Simulation summary

Hf2SnSiO8 (I-4m2, No. 119); DFT-LDA (remark: doubtful); reciprocal of the direction-averaged inverse hole effective mass 4.180 m_e